Calculated properties

Hf3W2Ge3C in #193; r2SCAN; net spin moment: 0.00 μ_B/atom
BaTcBr6 in #166; r²SCAN+rVV10; ΔHf: -1.27 eV per atom
PdVS2 in P63/mmc; r2SCAN; incompressibility: 118 GPa
β-RuP4; r²SCAN+rVV10; ΔHf: -0.54 eV per atom
Ra(N3)2 in C2/m; r2SCAN; ΔHf: -0.14 eV per atom
Ti2Os4GaAs in #123; r2SCAN; ρ_calc: 14.71 g/cm^3; energy relative to the most stable decomposition products: 139 meV atom⁻¹; E_coh: 6.32 eV per atom; N(EF): 0.07 per eV per atom
VTc2Si in #225; r2SCAN; ρ_calc: 8.67 g/cm^3; energy relative to the most stable decomposition products: -54 meV atom⁻¹; E_coh: 6.06 eV per atom; N(EF): 0.47 per eV per atom
ThAuSi in P-6m2; r2SCAN; ρ_calc: 11.36 g/cm^3; E_coh: 5.53 eV per atom; N(EF): 0.764 per eV per atom